Simulation summary

[phonons alone in r2SCAN, at 300 K] NbBeB (No. 194): electronic mean free path ℓ at T = 300 K calculated with r²SCAN = 31.3 nm
[a calculation of effective masses (r2SCAN on HSE06's structure, without spin-orbit coupling)] Lu2Sn2O7 (lutetium stannate) (No. 74): electron DOS mass = 0.32 m_e, valence-band DOS effective mass = 5.33 m_e, avg. mh* = 1.28 m_e, smallest splitting between the lowest and next conduction bands near the conduction band minimum = 2.26 eV, lightest principal electron mass = 0.31 m_e, m*e along the heaviest axis = 0.36 m_e
[r2SCAN meta-GGA] HgZnTe2 (No. 122): lattice contribution to the thermal conductivity at 300 K, maximized over direction (Boltzmann equation, r2SCAN functional) = 1.14 W/m-K
[strained cells' stresses (r2SCAN+D4)] rhombohedral diantimony tritelluride (No. 166): P-wave modulus M as provided to AMSET = 53 GPa